W2TaN3 in Amm2, no. 38, carbon on the nitrogen site (C_{N}) (next to 6 W), under -1.5% of biaxial strain in the (100) plane ({0001} on the underlying hexagonal axes), 6.67% C
functional: DFT (PBEsol)
a-axis length: 2.893 angstrom
b-axis length: 2.830 angstrom
c-axis length: 14.71 angstrom
average distance from the impurity site to the 6 nearest atoms: 2.163 angstrom
volume change per atom: -0.229 %

TiBaO3 in Pmm2, no. 25, neutral missing titanium atom (v_{Ti}), under +1.5% of biaxial strain in the (100) plane, 30-atom cell
functional: DFT (PBEsol)
average displacement of first-nearest-neighbor atoms away from the defect site: 0.203 angstrom
maximum host-atom displacement Δr_max: 0.381 angstrom